DFT results

1. amorphous SiO2 surface model (OH coverage = 4.1 nm⁻²), band of the Hf-O stretch of OH bonded to Hf (mixed with the motion of the slab's own bonds; the lower in wavenumber of 2 such; one mode per cell) at the reacting site after the step O-H* + O-Hf(OH)3* → (O)2Hf(OH)2* + H2O (earlier: HfCl4 binds at O-H and loses Cl as HCl, then H2O replaces the grafted group's Cl with OH, releasing HCl (three times)), 1.5 nm² surface cell: GGA-PBEsol (remark: one small patch, and a learned potential made the glass; the product may have lower forms) d_avg of the bonds involved in the stretching mode 1.985 Å